Formula & Space group & Case & Method & Remark & Result \\
\hline
Bi1 Mn3 & Cmcm, #63 & - & r2SCAN meta-GGA & - & net magnetization 0.0 μB per atom \\
AcMg2Bi2 & P-3m1 & (01-11) surface & r2SCAN+rVV10 & - & surface energy per unit area 0.6 J/m² \\
B1 Cu2 La1 S4 & P3121, #152 & (01-13) surface & r2SCAN meta-GGA & perhaps lowered by a distortion & surface energy per unit area 0.7 J/m² \\
Au4WO5 & I4 & temperature: 600, bands: hse06, carriers: holes, doping: 19 & AMSET without the carriers' screening of phonons (r2SCAN's bands fitted to HSE06's, with spin-orbit coupling) & - & hole mobility at 600 K (AMSET) 8 cm²/(V s); μh (AMSET, 600 K, second-best axis) 7 cm²/(V s); fraction of hole scattering due to polar phonons in the pure crystal at 600 K 74 %; hole POP scattering rate at 600 K (undoped crystal) 123.0 per ps; μh (p = 10¹⁹ cm⁻³, 600 K, AMSET) 7 cm²/(V s); hole conductivity σp from AMSET (10¹⁹ holes/cm³, 600 K) 11 S/cm \\
Co1 S2 Zn1 & P-4m2, #115 & - & r2SCAN+rVV10 & - & V/N 19 Å3/atom \\
B2 Ru1 & R-3m, #166 & spin-orbit: if heavy & isotropic Eliashberg theory in r2SCAN & - & Tc from the isotropic Eliashberg equations using r2SCAN with any SOC correction applied 17.3 K \\
NaLa3RuO6 & R-3c & - & DFT (PBEsol) & - & crystal density 7.22 g/cm3; decomposition energy ΔEd (compound minus competing phases) 67 meV per atom \\
Fe1 Ga1 O6 Rh2 & Pc, #7 & - & r2SCAN+U with independent particles and r2SCAN+U's gap, where absorption reaches 1 per μm & by direct transitions alone, 0.04 eV above the indirect gap & absorption onset (α = 1 μm⁻¹) 1.66 eV \\